Within r2SCAN+D3, Bi2O5Te in P2_1, monoclinic is found to have a mass per unit volume of 8.29 g/cm3 and a formation energy ΔE_cp relative to the most competing phases of 28 meV atom⁻¹. When Bi2O5Te (smirnite, Aem2) is measured, the density is 7.78 g/cm³ (specific gravity).

Within HSE06+D3, MgBi2Se2S2 in R-3m, rhombohedral is found to have a theoretical band gap E_g of 1.2 eV.

Within DFT (r2SCAN), ThSrN4 in C2/m, monoclinic is found to have an enthalpy of formation of -0.9 eV atom⁻¹.

RuCs2H6Te in P-3m1, trigonal was studied in DFT (r2SCAN), where its H Bader charge equals -0.16 e.

Re2V5B8 in Immm, orthorhombic was studied in DFT (PBE), where its shear modulus equals 223 GPa and its elastic modulus (E) equals 537 GPa.

Co5O8 in C2, monoclinic was studied in r2SCAN+U, where its maximum local magnetic moment equals 2.46 μB, its magnetisation μ_0M equals 0.00 T and its energy advantage of parallel spin alignment over the best alternative arrangement equals -9 meV per magnetic atom.

AgFe2OF5 in Pmma was studied in r2SCAN+U, where its cell volume per atom equals 13 Å^3/atom.

Within DFT (r2SCAN), OsK2Rb2O4 in C2/m, monoclinic is found to have an enthalpy of formation of -1.4 eV atom⁻¹.

MnCo2B in Pna21 was studied in DFT (r2SCAN), where its maximum local magnetic moment equals 2.80 μB, its magnetisation μ_0M equals 1.74 T, its absolute spin polarisation at the Fermi level equals 32 % and its energy advantage of parallel spin alignment over the best alternative arrangement equals 93.9 meV per magnetic atom.

Ni2EuB2C in I4/mmm, tetragonal was studied in DFT (PBE), where its B_0 equals 159 GPa.

RbFeO2 in I-42d was studied in r2SCAN linear response, mean field, where its mean-field T_N from linear-response exchange constants equals 1571 K.

CeRh2In in I4/mmm was studied in DFT (PBE), where its shear modulus equals 27.1 GPa and its elastic modulus (E) equals 76 GPa.

Mn5H2F8 in I4_1md, tetragonal was studied in r2SCAN+U, where its cell volume per atom equals 13 Å^3/atom.

Within DFT (r2SCAN), Na2RbBN2 in I4/mmm, tetragonal is found to have a mass per unit volume of 3.00 g/cm3, a formation energy ΔE_cp relative to the most competing phases of -48 meV atom⁻¹ and an atomization energy per atom of 3.76 eV atom⁻¹.

Within DFT (r2SCAN), rock-salt RbCl in Fm-3m, cubic is found to have an enthalpy of formation of -2.2 eV atom⁻¹. In experiments on it, the formation enthalpy is -435.4 kJ/mol (B1, 298.15 K).

Ag3CsS2 in P6_3/mmc, hexagonal was studied in HSEsol, where its theoretical lowest direct bandgap equals 2.60 eV, its mass per unit volume equals 4.33 g/cm3 and its formation energy ΔE_cp relative to the most competing phases equals 20 meV atom⁻¹.